| Crystal | Symmetry | System | Method | Remark | Surface energy γ [J m⁻²] |
|---|---|---|---|---|---|
| Ru3Co3Ni2Al4 intermetallic | P2/m, no. 10 | (100) slab, film thickness 6.1 Å | DFT-PBEsol | - | 2.38 |
| yttrium cobalt tin germanide (YCo4Sn2Ge4) | I-42m, no. 121 | (100) slab, film thickness 9.8 Å | DFT (LDA) | doubtful: it includes the strain energy of another functional's geometry | 1.79 |
| AgInSn3 intermetallic | C2/m, no. 12 | (100) slab, film thickness 9.2 Å | DFT-PBEsol | - | 0.48 |
| MnFe4 | I4/mmm | (001) surface, 21.0 Å film | MEAM (force field) | - | 2.48 |
| Ti3Ga intermetallic | Pmmn, no. 59 | (001) slab, film thickness 10.2 Å | HISS | doubtful: it includes the strain energy of another functional's geometry | 2.16 |
| TiCu4 intermetallic | Pnma, no. 62 | (001) slab, film thickness 19.2 Å | DFT-r2SCAN | - | 2.04 |
| lanthanum bismuth antimonide (LaBi2Sb2) | Cmcm, no. 63 | (100) slab, film thickness 6.7 Å | DFT-r2SCAN | doubtful: it includes the strain energy of another functional's geometry | 0.42 |
| magnesium cadmium zinc sulfide (MgCdZnS3) | P63mc, no. 186 | (10-10) slab, film thickness 10.3 Å | DFT (LDA) | doubtful: it includes the strain energy of another functional's geometry | 0.93 |
| Fe2Pt2Ni3 intermetallic | C2/m, no. 12 | (100) slab, film thickness 4.1 Å | DFT-PBEsol | - | 2.56 |
| Pt4AuCu intermetallic | P4/mmm, no. 123 | (110) slab, film thickness 5.9 Å | EAM (force field) | - | 2.01 |
| TaRu3Co2Al4 intermetallic | Amm2, no. 38 | (010) slab, film thickness 6.3 Å | DFT-r2SCAN | doubtful | 2.43 |
| barium magnesium oxide (BaMgO2) | P4/nmm, no. 129 | (100) slab, film thickness 9.8 Å | DFT-HSE06 | - | 0.93 |
| Sb4Te3 (11-20) surface | R-3m, no. 166 | film thickness 10.8 Å | PET-OMat-S (machine-learned potential) | - | 0.34 |
| Ir3Rh5 | P4/mmm | (110) surface, 3.8 Å film | DFT-PBEsol | - | 3.04 |
| vanadium hafnium niobium carbide (VHf3NbC5) | Imm2, no. 44 | (010) slab, film thickness 6.7 Å | DFT-HSE06 | doubtful: it includes the strain energy of another functional's geometry | 1.58 |
| MgSc3In2 | P-3m1 | (10-10) surface, 4.3 Å film | HISS | doubtful: it includes the strain energy of another functional's geometry | 1.28 |
| Ni2AuAgSn4 intermetallic | C2/m, no. 12 | (010) slab, film thickness 6.1 Å | r²SCAN+rVV10 | - | 1.21 |
| V8Sn intermetallic | I4/mmm, no. 139 | (101) slab, film thickness 5.8 Å | DFT-HSE06 | doubtful: it includes the strain energy of another functional's geometry | 2.35 |
| L12 Ir3Ti (311) surface | - | film thickness 4.6 Å | DFT-HSE06 | doubtful: it includes the strain energy of another functional's geometry | 3.41 |
| MgAgCl3 | R-3 | (11-20) surface, 13.0 Å film | PET-MAD-S 1.6 (machine-learned potential) | - | 0.25 |
| zirconium disulphide (100) surface | P21/m, no. 11 | film thickness 14.4 Å | r²SCAN+rVV10 | - | 0.41 |
| tantalum tungsten molybdenum phosphide (TaWMo2P4) | P3m1, no. 156 | (11-20) slab, film thickness 4.8 Å | vdW-DF3-opt1 | doubtful: it includes the strain energy of another functional's geometry | 2.49 |
| V2GaC | P63/mmc | (10-10) surface, 12.6 Å film | MS1 | doubtful: it includes the strain energy of another functional's geometry | 3.08 |
| scandium aluminum germanide (ScAlGe) | P4/nmm, no. 129 | (100) slab, film thickness 11.6 Å | r²SCAN+SOC | - | 1.22 |